[RPBE + harmonic transition-state theory on rescaled r2SCAN geometries and vibrations] RhSi [Pnma], P migration by the interstitial mechanism, at rest P takes a site of Si and pushes that atom out, in the fastest direction, along [010], under 1 bar each of PH3 and H2, as if the solution stayed dilute and no compound formed (remark: not checked against measurements; the lowest interstitial has a host atom off its site, which may take a high barrier to reach; in the undisturbed crystal it would dissolve less, bind to vacancies more strongly and perhaps move faster; one saddle of the network is mostly a move of host atoms, with an assumed prefactor; one hop wasn't confirmed by a DFT saddle, so a barrier may be higher; reaching this path from the most stable site may cost more): common logarithm of the permeability coefficient in atoms per metre per second at 100 °C = -24.1, common logarithm of the permeability coefficient in atoms per metre per second at 400 °C = -3.4, common logarithm of the permeability coefficient in atoms per metre per second at 800 °C = 6.3
[r2SCAN + harmonic transition-state theory] zirconium mononitride [Fm-3m], interstitial S (Sᵢ) diffusion, S on the N sublattice in equilibrium, displaced N ejected, ambient 1 bar of S₂, dilute-limit, compound formation neglected (remark: not checked against measurements; the lowest interstitial has a host atom off its site, which may take a high barrier to reach; in the undisturbed crystal it would dissolve less, bind to vacancies much more strongly and perhaps move faster; the small cell strains the interstitial, raising its energy; the small cell strains the saddle, raising its energy; a lower path may have been missed): common logarithm of the permeability coefficient in atoms per metre per second at 100 °C = -89.1, common logarithm of the permeability coefficient in atoms per metre per second at 400 °C = -41.7, common logarithm of the permeability coefficient in atoms per metre per second at 800 °C = -19.6
[r2SCAN+rVV10 + harmonic transition-state theory on rescaled r2SCAN geometries and vibrations] TiAlN₂ [I4₁/amd], interstitial Br (Brᵢ) diffusion, ground state Br_N with the N atom pushed out, fast direction lying in (001), p(HBr) = p(H₂) = 1 bar, infinite dilution, compound formation suppressed (remark: not checked against measurements; the small cell strains the interstitial, raising its energy; the small cell strains the saddle, raising its energy; one saddle of the network is mostly a move of host atoms, with an assumed prefactor; a lower path may have been missed): common logarithm of the permeability coefficient in atoms per metre per second at 100 °C = -181.2, common logarithm of the permeability coefficient in atoms per metre per second at 400 °C = -93.3, common logarithm of the permeability coefficient in atoms per metre per second at 800 °C = -52.5
[r2SCAN + harmonic transition-state theory] tungsten monocarbide [P-6m2], interstitial Br (Brᵢ) diffusion, resting configuration: Br substituting for C, displaced C atom pushed off its site, maximum-diffusivity direction within the (001) plane, P_Br₂ = 1 bar, dilute solution assumed, no compound formed (remark: not checked against measurements; the small cell strains the interstitial, raising its energy; the small cell strains the saddle, raising its energy; one saddle of the network is mostly a move of host atoms, with an assumed prefactor; a lower path may have been missed): common logarithm of the permeability coefficient in atoms per metre per second at 100 °C = -216.6, common logarithm of the permeability coefficient in atoms per metre per second at 400 °C = -112.4, common logarithm of the permeability coefficient in atoms per metre per second at 800 °C = -64.0
[r2SCAN+rVV10 + harmonic transition-state theory on rescaled r2SCAN geometries and vibrations] elemental silver [Fm-3m], interstitial Cl (Clᵢ) diffusion, Cl₂ pressure of 1 bar, dilute limit assumed, compound phases excluded (remark: not checked against measurements): common logarithm of the permeability coefficient in atoms per metre per second at 100 °C = -14.1, common logarithm of the permeability coefficient in atoms per metre per second at 400 °C = 0.2, common logarithm of the permeability coefficient in atoms per metre per second at 800 °C = 6.9
[r2SCAN+rVV10 + harmonic transition-state theory on rescaled r2SCAN geometries and vibrations] Ru2Al3 [I4/mmm], P migration by the interstitial mechanism, in the fastest direction, within the (001) plane, under 1 bar each of PH3 and H2, as if the solution stayed dilute and no compound formed (remark: not checked against measurements): common logarithm of the permeability coefficient in atoms per metre per second at 100 °C = -26.9, common logarithm of the permeability coefficient in atoms per metre per second at 400 °C = -4.9, common logarithm of the permeability coefficient in atoms per metre per second at 800 °C = 5.5
[PBEsol + harmonic transition-state theory on rescaled r2SCAN geometries and vibrations] Ni2Si [Pnma], Cl migration by the interstitial mechanism, in the fastest direction, along [010], under 1 bar each of HCl and H2, as if the solution stayed dilute and no compound formed (remark: not checked against measurements; the small cell strains the interstitial, raising its energy; the small cell strains the saddle, raising its energy; an unconverged hop may be higher): common logarithm of the permeability coefficient in atoms per metre per second at 100 °C = -80.8, common logarithm of the permeability coefficient in atoms per metre per second at 400 °C = -37.2, common logarithm of the permeability coefficient in atoms per metre per second at 800 °C = -16.9
[PBEsol + harmonic transition-state theory on rescaled r2SCAN geometries and vibrations] IrAl [Pm-3m], interstitial He (Heᵢ) diffusion, helium pressure of 1 bar, dilute limit assumed, ignoring compound formation (remark: not checked against measurements; the real crystal is probably full of vacancies, unlike this ideal one): common logarithm of the permeability coefficient in atoms per metre per second at 100 °C = -72.0, common logarithm of the permeability coefficient in atoms per metre per second at 400 °C = -32.4, common logarithm of the permeability coefficient in atoms per metre per second at 800 °C = -14.0
[RPBE + harmonic transition-state theory on rescaled r2SCAN geometries and vibrations] nickel disilicide [Fm-3m], interstitial O (Oᵢ) diffusion, O₂ pressure of 1 bar, dilute limit assumed, compound phases excluded (remark: not checked against measurements; beyond the dilute limit, so only a formal value): common logarithm of the permeability coefficient in atoms per metre per second at 100 °C = 15.3, common logarithm of the permeability coefficient in atoms per metre per second at 400 °C = 16.6, common logarithm of the permeability coefficient in atoms per metre per second at 800 °C = 17.3
[RPBE + harmonic transition-state theory on rescaled r2SCAN geometries and vibrations] vanadium disilicide [P6₂22], interstitial S (Sᵢ) diffusion, S displacing Si from its site, fast in-plane direction in (001), H₂S and H₂ each at 1 bar, dilute, no compound formed (remark: not checked against measurements; an unconverged hop may be higher; reaching this path from the most stable site may cost more): common logarithm of the permeability coefficient in atoms per metre per second at 100 °C = -60.1, common logarithm of the permeability coefficient in atoms per metre per second at 400 °C = -24.8, common logarithm of the permeability coefficient in atoms per metre per second at 800 °C = -8.4
[r2SCAN + harmonic transition-state theory] molybdenum mononitride [Pnma], interstitial F (Fᵢ) diffusion, along [010], where transport is fastest, 1 bar F₂ atmosphere, treated as an ideal dilute solution without compound formation (remark: not checked against measurements; the defect's cell may have distorted, which slightly raises its energy; the small cell strains the saddle, raising its energy): common logarithm of the permeability coefficient in atoms per metre per second at 100 °C = -24.9, common logarithm of the permeability coefficient in atoms per metre per second at 400 °C = -6.1, common logarithm of the permeability coefficient in atoms per metre per second at 800 °C = 2.7